Simulation summary

SrMgGe [Pnma] / DFT-r2SCAN / electron m* (∥ b) 0.12 m_0 / electron m* (∥ c) 0.78 m_0 / electron effective mass along [100] 0.95 m_0
LaPdSn₂ [#11] / DFT-r2SCAN / elastic tensor component C11 97.7 GPa / elastic tensor component C12 53.8 GPa / elastic tensor component C13 71.2 GPa / elastic tensor component C22 110 GPa / elastic tensor component C23 72.6 GPa / elastic tensor component C33 120 GPa
orthorhombic erbium pentaphosphate / DFT-r2SCAN / hole effective mass along a 7.8 m_0 / mh* (∥ c) 15 m_0 / hole effective mass along the b axis 22 m_0
SrRuOsP₂ [#119] / DFT-r2SCAN / average imaginary part of the interband relative permittivity (800–2500 nm) 12